Simulation summary

Compound  Case  Method  Remark  Activation energy from the adsorbed state [eV]  Overall barrier height including desorption, max(Ej − Ei) over all states i and later states j [eV]
α-cristobalite SiO2(101) surface with 4.9 single silanol groups/nm²  reaction O-Al(acac)2* + H2O + H2O → O-Al(OH)(acac)* + Hacac + H2O (co-reactant's ligand exchange; following O-H* + Al(acac)3 → O-Al(acac)2* + Hacac; the grafted Al is bonded to one O of the surface), 1.63 nm² supercell  HSE06-D3(BJ)//r2SCAN+rVV10  r2SCAN+rVV10 missed its lab check on barriers; no saddle was found  1.79  1.79